amorphous SiO2 with 4.1 OH per nm², Cl atom (in Cl5Si2; bonded to Si; one of 5 alike) of the adsorbed product of the step O-H* + Si2Cl6 → O-Si(SiCl3)Cl2* + HCl (SiCl3 = trichlorosilyl), coverage 0.69 per nm² by r²SCAN on r²SCAN+rVV10 geometries (remark: one small patch, and a learned potential made the glass; the surface is metastable, as it has a lower form; the product may have lower forms) -> Bader charge of Cl (ground state) -0.71 e, Bader charge of Cl (with the core hole, counting its charge) 0.03 e, adsorbate's gain of Bader electrons with the core hole (which overstates the charge transfer) 0.06, range of the initial-state Cl 2p3/2 shifts over the like atoms (highest less lowest) 0.36 eV
bare Si(100), with buckled dimers (p(2×2)), Cl atom (bonded to Ga) of intact adsorbed GaCl3, coverage 0.85 per nm² by r²SCAN on r²SCAN+rVV10 geometries (remark: partly dissociated, with a bond stretched by over 18%; at best metastable, as a reacted form is lower) -> Bader charge of Cl (ground state) -0.53 e, Bader charge of Cl (with the core hole, counting its charge) 0.12 e, adsorbate's gain of Bader electrons with the core hole (which overstates the charge transfer) 0.45
bare Co(0001) surface, Cl atom (in Cl2MoO; bonded to Mo) of reacted MoOCl4 (split into Cl2MoO (on Co) and 2 × Cl (on Co)), coverage = 1.19/nm2 by r²SCAN on r²SCAN+rVV10 geometries (remark: other products may be lower) -> Bader charge of Cl (ground state) -0.51 e, Bader charge of Cl (with the core hole, counting its charge) 0.02 e, adsorbate's gain of Bader electrons with the core hole (which overstates the charge transfer) 0.85
amorphous Al2O3 with 7.2 F per nm², Cl atom (bonded to Ti; Cl-Ti 2.17 Å) of intact adsorbed TiCl4, coverage 0.90 per nm² by r²SCAN on r²SCAN+rVV10 geometries (remark: one small patch, and a learned potential made the glass; the surface is metastable, as it has a lower form; partly dissociated, with a bond stretched by over 18%; a bond of the surface opens) -> Bader charge of Cl (ground state) -0.48 e, Bader charge of Cl (with the core hole, counting its charge) 0.14 e, adsorbate's gain of Bader electrons with the core hole (which overstates the charge transfer) 0.20